Calculated properties

Calculations on a surface Rh atom (bonded to 9 Rh, and to Mo of the adsorbate; 0.1 Å below the adsorbate-free surface's top heavy atom) beside the adsorbed product of the step MoCl5 → MoCl4* + Cl* on pristine Rh(111) (surface coverage 1.01 nm⁻²) with r²SCAN ΔSCF on r²SCAN+rVV10 geometries (remark: its lab check passed, but had no case like this; the product may have lower forms) yield a core-level Rh 3d5/2 binding energy (from the Fermi level, calibrated to one measured line) of 307.30 eV, a core-level Rh 3d5/2 binding-energy shift (relative to the substrate's own line) of 0.08 eV, an initial-state part of the Rh 3d5/2 shift (relative to the substrate's own line) of -0.13 eV and a final-state (screening) part of the Rh 3d5/2 shift (relative to the substrate's own line) of 0.21 eV.